Simulation summary

According to PBEsol, a neutral Ni-on-Se antisite in hexagonal NiSe [P63/mmc] (32-atom cell) has a D(E) averaged from about 0.4 eV below to about 0.4 eV above EF of 0.783 states/eV per atom.